Simulation summary

substitutional Cl (on Si) at the (011) twin interface in Strukturbericht C54 TiSi2 (areal solute density 0.88 atoms/nm², lattice parameters ordered a < b < c) was studied in DFT (r2SCAN) (remark: not checked against measurements), where its segregation energy at the most favourable site relative to the corresponding bulk TiSi2 site, negative if bound equals -0.11 eV.